Computed values

Formula & Symmetry & Case & Theory & Result & measured \\
\hline
orthorhombic NbOsO$_4$ & #65 & - & r2SCAN meta-GGA & lattice constant a 6.828 Å; lattice constant b 6.867 Å; density 8.519 g/cm³; mean distance to the nearest neighbour 2.007 Å; shortest distance from O to its first shell of neighbours 2.005 Å; longest distance from O to its first shell of neighbours 2.027 Å & - \\
monoclinic BaTi$_2$O$_5$ (BT2) & #12 & - & DFT (PBE) & lattice constant a 17.04 Å; lattice constant b 3.906 Å; lattice constant c 9.663 Å; density 4.976 g/cm³; mean distance to the nearest neighbour 1.989 Å; β of the conventional cell 102.9 ° & BaTi2O5 (monoclinic, C2): density 5.2 g/cm³ (single crystal) \\
rhombohedral GeMo$_2$SnTe$_6$ & #146 & -1.5% (0001) biaxial strain & rev-vdW-DF2 & lattice constant a 7.120 Å; lattice constant c 19.69 Å; density 6.620 g/cm³; mean distance to the nearest neighbour 2.760 Å; shortest distance from Sn to its first shell of neighbours 3.007 Å; longest distance from Sn to its first shell of neighbours 3.844 Å & - \\
V2CoBC & Pnnm & - & DFT (PBE) & lattice constant a 6.960 Å; lattice constant b 8.745 Å; lattice constant c 3.017 Å & - \\
trigonal Sc$_2$Ge$_2$Te$_5$ & #164 & - & rev-vdW-DF2 & lattice constant a 4.168 Å; lattice constant c 17.06 Å; density 5.648 g/cm³; mean distance to the nearest neighbour 2.915 Å; shortest distance from Te to its first shell of neighbours 2.843 Å; longest distance from Te to its first shell of neighbours 3.065 Å & - \\
Al3As2Sb & I-4m2 & Imm2 order & r2SCAN meta-GGA & lattice constant a 4.134 Å; lattice constant c 17.53 Å; density 3.908 g/cm³; mean distance to the nearest neighbour 2.509 Å & - \\
tetragonal ScGa$_2$AlN$_4$ & #111 & - & DFT (PBEsol) & lattice constant a 4.579 Å; lattice constant c 4.516 Å; density 4.689 g/cm³; mean distance to the nearest neighbour 1.942 Å; shortest distance from N to its first shell of neighbours 1.909 Å; longest distance from N to its first shell of neighbours 2.055 Å & - \\
cubic Ba$_2$TiRuO$_6$ & #225 & starting from the Fm-3m structure & DFT (PBE) & lattice constant a 8.071 Å; density 6.565 g/cm³; mean distance to the nearest neighbour 2.178 Å; shortest distance from Ru to another atom 2.029 Å & - \\